Task: estimate the r2SCAN meta-GGA result for a neutral nitrogen monovacancy (V_N) in N2ScTa (P63/mmc).
Answer: total magnetic moment difference (cell with one vacancy minus perfect cell) 0.00 μ_B

Task: estimate the r2SCAN meta-GGA result for a neutral silver monovacancy (V_Ag) in Ag2GeHgS2Se2 (C2).
Answer: total magnetic moment difference (cell with one vacancy minus perfect cell) 0.00 μ_B

Task: estimate the r2SCAN+rVV10 result for a neutral selenium monovacancy (V_Se) in AgAlCd2S2Se2 (Cm).
Answer: total magnetic moment difference (cell with one vacancy minus perfect cell) 0.00 μ_B

Task: estimate the r2SCAN meta-GGA result for a neutral silicon monovacancy (V_Si) in beta-strontium orthosilicate (P21/c).
Answer: total magnetic moment difference (cell with one vacancy minus perfect cell) 0.00 μ_B

Task: estimate the r2SCAN meta-GGA result for a neutral zinc monovacancy (V_Zn) in Gd3Pt4Zn4 (Immm).
Answer: total magnetic moment difference (cell with one vacancy minus perfect cell) -0.07 μ_B

Task: estimate the r2SCAN meta-GGA result for a neutral calcium monovacancy (V_Ca) in Ca2CdPd2 (Immm).
Answer: total magnetic moment difference (cell with one vacancy minus perfect cell) 0.00 μ_B

Q: What does r2SCAN0 give for a neutral oxygen monovacancy (V_O) in α-bismuth tantalate?
A: The total magnetic moment difference (cell with one vacancy minus perfect cell) is 0.00 μ_B.

Task: estimate the r2SCAN+rVV10 result for a neutral Sb vacancy in NaRh2Sb (Fm-3m).
Answer: total magnetic moment difference (cell with one vacancy minus perfect cell) 0.00 μ_B

Q: What does r2SCAN meta-GGA give for a neutral indium monovacancy (V_In) in AgInMg2Te4 (I-42m)?
A: The total magnetic moment difference (cell with one vacancy minus perfect cell) is 1 μ_B.

Q: What does r2SCAN+rVV10 give for a neutral cadmium monovacancy (V_Cd) in AgCd2GaS2Se2 (Fmm2) (remark: unsure)?
A: The total magnetic moment difference (cell with one vacancy minus perfect cell) is 0.00 μ_B.

Task: estimate the r2SCAN+rVV10 result for a neutral Se vacancy in HfAsSe (Immm).
Answer: total magnetic moment difference (cell with one vacancy minus perfect cell) 0.00 μ_B

Task: estimate the r2SCAN+U result for a neutral O vacancy in CoMn2O4 (I41/amd).
Answer: total magnetic moment difference (cell with one vacancy minus perfect cell) 0.00 μ_B

Q: What does r2SCAN meta-GGA give for a neutral boron monovacancy (V_B) in BBaS3 (P1)?
A: The total magnetic moment difference (cell with one vacancy minus perfect cell) is 1 μ_B.

Task: estimate the r2SCANh result for a neutral sulfur monovacancy (V_S) in KNbS2 (P63/mmc).
Answer: total magnetic moment difference (cell with one vacancy minus perfect cell) 0.00 μ_B

Task: estimate the r2SCAN meta-GGA result for a neutral indium monovacancy (V_In) in InLa2Te (P4/mmm).
Answer: total magnetic moment difference (cell with one vacancy minus perfect cell) 0.00 μ_B

Task: estimate the r2SCAN meta-GGA result for a neutral lithium monovacancy (V_Li) in Ag4LiSb (Cmmm).
Answer: total magnetic moment difference (cell with one vacancy minus perfect cell) 0.00 μ_B

Q: What does r2SCAN+D4 give for a neutral selenium monovacancy (V_Se) in GaSeSi (R-3m)?
A: The total magnetic moment difference (cell with one vacancy minus perfect cell) is 0.00 μ_B.

Task: estimate the r2SCAN meta-GGA result for a neutral Cd vacancy in CaAu2Cd5 (Immm).
Answer: total magnetic moment difference (cell with one vacancy minus perfect cell) 0.00 μ_B

Q: What does r2SCAN meta-GGA give for a neutral sulfur monovacancy (V_S) in copper zinc tin sulfide (Cu2ZnSnS4) (I-4)?
A: The total magnetic moment difference (cell with one vacancy minus perfect cell) is 0.00 μ_B.

Q: What does r2SCAN+rVV10 give for a neutral sulfur monovacancy (V_S) in BiInS (C2/m)?
A: The total magnetic moment difference (cell with one vacancy minus perfect cell) is 0.00 μ_B.

Task: estimate the r2SCAN meta-GGA result for a neutral manganese monovacancy (V_Mn) in Fe2Ge3Mn (Cmmm).
Answer: total magnetic moment difference (cell with one vacancy minus perfect cell) 2.46 μ_B

Q: What does r2SCAN meta-GGA give for a neutral titanium monovacancy (V_Ti) in Al16Fe7Ti6 (Fm-3m)?
A: The total magnetic moment difference (cell with one vacancy minus perfect cell) is -3.72 μ_B.

Task: estimate the r2SCAN meta-GGA result for a neutral iron monovacancy (V_Fe) in Al8Fe4Sc (I4/mmm).
Answer: total magnetic moment difference (cell with one vacancy minus perfect cell) -1.44 μ_B

Task: estimate the r2SCAN meta-GGA result for a neutral oxygen monovacancy (V_O) in Gd5O12Ru2 (C2/m).
Answer: total magnetic moment difference (cell with one vacancy minus perfect cell) 0.00 μ_B

Task: estimate the r2SCAN meta-GGA result for a neutral magnesium monovacancy (V_Mg) in Mg2RhSi2 (C2/m).
Answer: total magnetic moment difference (cell with one vacancy minus perfect cell) 0.00 μ_B

Task: estimate the r2SCAN meta-GGA result for a neutral zinc monovacancy (V_Zn) in Au5Nd4Zn3 (Pm) (remark: 4f moments left out).
Answer: total magnetic moment difference (cell with one vacancy minus perfect cell) 0.00 μ_B

Q: What does r2SCAN meta-GGA give for a neutral Fe vacancy in FePd3 (I4/mmm)?
A: The total magnetic moment difference (cell with one vacancy minus perfect cell) is -3.13 μ_B.

Q: What does r2SCAN meta-GGA give for a neutral nitrogen monovacancy (V_N) in Ga2GeMgN4 (I-42m)?
A: The total magnetic moment difference (cell with one vacancy minus perfect cell) is 1 μ_B.

Q: What does r2SCAN meta-GGA give for a neutral bismuth monovacancy (V_Bi) in BiInS2 (R-3m)?
A: The total magnetic moment difference (cell with one vacancy minus perfect cell) is 0.00 μ_B.

Q: What does DFT (PBEsol) give for a neutral Sb vacancy in PtSnSb (P2/m)?
A: The total magnetic moment difference (cell with one vacancy minus perfect cell) is 0.00 μ_B.

Task: estimate the r2SCAN+rVV10 result for a neutral Cd vacancy in Cd2TeS (Pmc21).
Answer: total magnetic moment difference (cell with one vacancy minus perfect cell) 0.00 μ_B

Q: What does r2SCAN meta-GGA give for a neutral oxygen monovacancy (V_O) in scandium aluminate perovskite (Pnma)?
A: The total magnetic moment difference (cell with one vacancy minus perfect cell) is 0.00 μ_B.